First-principles data

When the reaction SiH3CH3(g) → SiH3* + CH3* (dissociative adsorption) at the two atoms of one dimer (bare Si and bare Si) on otherwise chlorine-terminated Si(001)-2×1 surface (simulation cell of area 2.36 nm²) is calculated with transition-state theory on r2SCAN+rVV10 (remark: this method missed its lab check on barriers; a higher saddle may lie on the way), the log10 k for the surface reaction of the adsorbed reactant (k in s⁻¹, 800 °C) is 6.1 and the log10 k for the surface reaction of the adsorbed reactant (k in s⁻¹, 1000 °C) is 7.1. When the reaction O-H* + NbF5 → O-NbF4* + HF (first ligand exchange) on (101)-oriented alpha-cristobalite SiO₂ with a silanol number of 4.9 OH/nm2 (all single silanols) (simulation cell of area 1.63 nm²) is calculated with transition-state theory on RPBE//r2SCAN+rVV10 (remark: r2SCAN+rVV10 missed its lab check on barriers; the products lie above the transition state), the log10 k for the surface reaction of the adsorbed reactant (k in s⁻¹, 400 °C) is 6.0. We ran transition-state theory on HSE06-D3(BJ)//r2SCAN+rVV10 on the reaction N-SiH2(NEt2)* + NH2 → N-SiH(NEt2)* + NH3 (hydrogen abstraction by a radical; following N-H* + SiH2(NEt2)2 → N-SiH2(NEt2)* + HNEt2; the grafted Si is bonded to one NH of the surface) on β-Si₃N₄(0001) slab with 6.0 NH₂ and 6.0 NH surface sites per nm² (simulation cell of area 1.50 nm²) (remark: not checked against measurements) and found that its log10 k for the surface reaction of the adsorbed reactant (k in s⁻¹, 400 °C) is 11.3. When the reaction H* + H* → H2(g) (recombinative desorption) at two neighbouring rebonded atoms at a step's foot (Ge-H and Ge-H) on otherwise Cl-terminated Si(001)-(2×1) with rebonded SB steps (surface supercell of 4.73 nm²) is calculated with transition-state theory on rev-vdW-DF2//r2SCAN+rVV10 (remark: r2SCAN+rVV10 missed its lab check on barriers; a state with two lone dangling bonds may have a lower, spin-polarized form), the log10(k/s⁻¹) at 400 °C is 4.6, the log10(k/s⁻¹) at 600 °C is 6.8, the log10(k/s⁻¹) at 800 °C is 8.3 and the log10(k/s⁻¹) at 1000 °C is 9.2.